First-principles data

formula  symmetry  case  method  remark  result
vitreous SiO$_2$  -  one CH4 molecule  r²SCAN on r²SCAN+rVV10 geometries  not checked against measurements; a learned potential made the glass  median percolation barrier for permeation through 5 glass cells, each measured from the free gas 1.72 eV; diffusion energy barrier ΔE$_{diff}$ (top of the easiest pathway through the glass, with the lowest-energy site as zero), median value for 5 cells 1.77 eV
gaseous AlMe2(AsH3)⁺  -  singlet, cation of: (arsine)dimethylaluminium  ωB97X-D3(BJ)  -  ZPE 2.635 eV
a free-standing (100) film of 5 cation layers cut from tetragonal (P42/nmc) HfO2  -  indexed on a 3.6 × 3.6 × 5.2 Å cell, bare  r²SCAN+rVV10  not checked against measurements  γ$_{surf}$ (mean of both faces) 1.98 J/m²; energy with respect to the bulk monoclinic (P21/c) phase 1036.9 meV per cation; E(parent bulk) − E(monoclinic P21/c bulk) 127.8 meV per cation; size of the vacuum-level shift from one face to the other 0.00 eV
PdAl  P213  interstitial Pd  r²SCAN + dilute-defect thermodynamics  not checked against measurements  effective E$_f$ of the defect in stoichiometric material at low T 3.54 eV
the gas-phase abstraction Rh(EtCp)(chd) + H → Rh(cyclo[C(CH2CH2)CHCHCHCH])(chd) + H2  -  chd: 1,3-cyclohexadiene  transition-state theory with Eckart tunneling on ωB97M-V//ωB97X-D3(BJ)  not checked against measurements; the pair may be trapped as a complex  log10 of the high-pressure-limit rate constant (cm³ molecule⁻¹ s⁻¹) at 100 °C -16.3; log10 of the high-pressure-limit rate constant (cm³ molecule⁻¹ s⁻¹) at 200 °C -15.2; log10 of the high-pressure-limit rate constant (cm³ molecule⁻¹ s⁻¹) at 300 °C -14.4; log10 of the high-pressure-limit rate constant (cm³ molecule⁻¹ s⁻¹) at 400 °C -13.9
β-ZrF$_4$ (100) facet  -  reaction ZrCl3* + F* + HCl(g) → ZrCl4* + HF(g) at a top Zr atom (originally bonded to 6 F), 1.54 nm² cell  r²SCAN+rVV10  not checked against measurements; a state may be metastable  ΔE$_{rxn}$ for the ligand-uptake step 0.81 eV
the reaction BH3* → BH2* + H* on Mo(110) precovered with 6.2 Br per nm²  -  1.12 nm² cell  RPBE//rev-vdW-DF2  not checked against measurements  surface reaction energy ΔE, each adsorbate in its own cell -0.27 eV
a-InGaZnO$_4$ model prepared by cooling at 270 K/ps  -  O atom (neighbours Ga at 1.83 Å (which has 4 O), Ga at 1.85 Å (4 O), Zn at 1.98 Å (5 O); 3.2 Å from the defect) at an O vacancy holding one H (charge +1; as H on metal; the missing O was bonded to 2 In and 2 Zn; nearest metals Zn at 2.0 Å, Zn at 2.0 Å, In at 2.1 Å, Zn at 3.2 Å and Ga at 3.3 Å)  LAK ΔSCF on r²SCAN geometries  not checked against measurements; a learned potential made the glass; includes a lasting rearrangement of the glass; without the cell's charged background, about 0.2 eV higher per unit of positive charge  XPS chemical shift ΔE$_b$ of the O 1s level relative to its mean in the defect-free film 0.11 eV
amorphous oxide with a metal composition of In:Ga:Zn = 1:1:4  -  O atom (bonded to 2 Ga and 1 Zn; 2.90 Å from the defect) at an O vacancy holding two H (charge +2; as one H on metal and a hydroxyl; the missing O was bonded to 2 Ga and 1 Zn; nearest metals Ga at 1.8 Å, Zn at 1.9 Å, Ga at 2.0 Å, Ga at 3.2 Å and Ga at 3.4 Å)  r2SCAN  such values missed their lab check; a learned potential made the glass  oxygen-17 quadrupolar coupling C_Q 4.79 MHz; quadrupole asymmetry parameter η 0.64
interstitial oxygen in a monoclinic HfO$_2$(001) stack between Ti$_3$AlC(001) electrodes  -  7.6 Å from the electrode's outer plane at interface 1, in the monoclinic HfO2, 7.5×10¹³ per cm²  LAK  one site in one model; the defect moves or rebonds away from this site  q at E$_F$ of the electrode -2 e; number of electrons the electrode gains from the defect, from Bader analysis -0.49; net atomic charge of O from Bader analysis -1.35 e
Os$_3$LuB$_2$  P6/mmm  r2SCAN structure  r²SCAN + spin-orbit coupling  -  mean Fermi velocity v$_F$ 4.08 ×10⁵ m/s
ferroelectric LiNbO3  R3c  Ti on Li's site  DD-RSH-CAM  this method missed its lab check on levels  spectral width of the emission at T = 300 K (h⁺ capture, initial q = +2) 0.78 eV
gaseous Mo(SiCl3)Cl4  -  -  ωB97X-D3(BJ)  -  permanent electric dipole moment (μ) 1.46 D
transition state of the gas-phase ligand metathesis of Ir(CH$_2$CHCH$_2$)(CO)$_3$ with Si$_2$H$_6$ yielding IrH(CO)$_3$ and CH$_2$CHCH$_2$SiH$_2$SiH$_3$  -  singlet path, step 2 of 2  ωB97X-D3(BJ)  -  magnitude of the imaginary vibrational frequency 301 cm⁻¹; Ir–Si distance for the extra bond between the two reactants 2.58 angstrom; MBO of the extra Ir–Si bond between the two reactants 0.33; total Hirshfeld charge of the reactant 1 fragment 0.13 e
gaseous ZrI4  -  name: zirconium tetraiodide  binary-encounter-Bethe (BEB) theory on Hartree-Fock orbitals with an ωB97M-V threshold  not checked against measurements; Hartree-Fock's electronic state may differ from DFT's  σ$_{ion}$ (total, electron impact, 10 eV) 0.301 Å²; σ$_{ion}$ (total, electron impact, 12 eV) 2.10 Å²; σ$_{ion}$ (total, electron impact, 15 eV) 7.23 Å²; σ$_{ion}$ (total, electron impact, 20 eV) 13.8 Å²; σ$_{ion}$ (total, electron impact, 30 eV) 20.6 Å²; σ$_{ion}$ (total, electron impact, 50 eV) 24.2 Å²
wurtzite AlN alloyed with La at 8.33% of the cation sites  -  (0001) film at -2% biaxial strain, one quasi-random Al44La4N48 cell  r2SCAN  not checked against measurements  cell parameter a 3.120 angstrom; lattice constant c 5.145 angstrom
second transition state in the aqueous cleavage of the Al-N bond of [Al(OH)3-NH2]⁻ (a cluster model of AlN in an alkali) by HF  -  3 further explicit waters, etchant at 1 mol/L, a path on which the metal first binds the new group; at this point: Al-N breaks  B3LYP-D4/C-PCM  -  Al(central)–N(leaving) bond length 3.103 angstrom; magnitude of the imaginary vibrational frequency 123 cm⁻¹
bare RuAl(110)  -  surface Ru atom (bonded to 6 Al and 4 Ru, and to Cl and Mo of the adsorbate; 0.3 Å above the adsorbate-free surface's top heavy atom) beside reacted MoO2Cl2 (split into Cl2MoO (on Al and Ru) and O (on Al and Ru)), coverage 1.00 per nm²  PBEsol ΔSCF on r²SCAN+rVV10 geometries  its lab check passed, but had no case like this; other products may be lower  E$_B$(Ru 3d5/2) − E$_B$(substrate Ru 3d5/2) 0.47 eV
clean Cu(111)  -  O atom (bonded to H and O, and to Cu of the surface) of intact adsorbed H2O2, coverage 1.14 per nm²  r²SCAN+rVV10  at best metastable, as a reacted form is lower  d(O–H) 0.97 angstrom; bond distance R(O–O) 1.46 angstrom; bond length between adsorbate O and surface Cu 2.17 angstrom; z coordinate relative to the highest non-hydrogen atom of the slab without adsorbate 2.2 angstrom
interstitial H near the interface of monoclinic ZrO2(001) on amorphous SiO2  -  0.9 Å into the amorphous SiO2 from interface 1, bonded to 1 O at charge +1, bonded to 1 Si at charge -1, Fermi level at the VBM of monoclinic ZrO2, against H2 molecules  r2SCAN  one site in one model; its depth differs with its charge; not checked against measurements  E$_f$ (q = +1) -3.14 eV
reaction CNH* → NH* + C* on Si-terminated hexagonal MoSi2(10-11)  -  -  rev-vdW-DF2  not checked against measurements  surface reaction energy ΔE, each adsorbate in its own cell -0.57 eV
gas-phase dissociative ionization e⁻ + tBuSH → CH3C(CH2)(CH3)SH⁺ (rearranged) + H + 2 e⁻  -  parent molecule: tert-butanethiol  r²SCAN-D4//ωB97X-D3(BJ)  not checked against measurements  thermochemical onset at 0 K 10.29 eV
S-decorated O vacancy near the interface of amorphous SiO$_2$ on amorphous InGaZnO$_4$ (interface model 2)  -  0.5 Å into the amorphous InGaZnO4 from interface 2  r2SCAN  one site in one model; shallow levels aren't counted  charge state stable throughout the band gap of amorphous InGaZnO$_4$ 0.00 e
amorphous In-Ga oxide (In:Ga = 3:1)  -  Ga atom (neighbours O at 1.78, 1.83, 1.87 and 1.88 Å; nearest metal In at 3.01 Å), defect-free, quenched sample 4  r²SCAN ΔSCF  not checked against measurements; a learned potential made the glass  XPS chemical shift ΔE$_b$ of the Ga 2p level relative to its mean in the defect-free film 0.05 eV